{"formula": "N4SSb2Se3", "sg": "Cm", "xc": "rVV10", "incompressibility [GPa]": 16}
{"formula": "Mg6LaZr", "sg": "P4/mmm", "xc": "PBEsol", "incompressibility [GPa]": 45}
{"formula": "BaCuSn3", "sg": "I4mm", "xc": "MACE-MPA-0 (machine-learned potential)", "incompressibility [GPa]": 47}
{"formula": "AlBiS6Sb2", "sg": "R3m", "xc": "SevenNet-l3i5+D3(BJ) (machine-learned potential)", "incompressibility [GPa]": 42}
{"formula": "AlMnS2ScSe2", "sg": "P1", "xc": "PBEsol", "incompressibility [GPa]": 29}
{"formula": "Ba2Zn2SiGe", "sg": "P-6m2", "xc": "MACE-MPA-0 (machine-learned potential)", "incompressibility [GPa]": 43}
{"formula": "Al2BaS4", "sg": "Cccm", "xc": "PET-MAD-S 1.6+D3(BJ) (machine-learned potential)", "incompressibility [GPa]": 38}
{"formula": "SSe2SnTeZn3", "sg": "Cm", "xc": "PET-MAD-S 1.6 (machine-learned potential)", "incompressibility [GPa]": 45}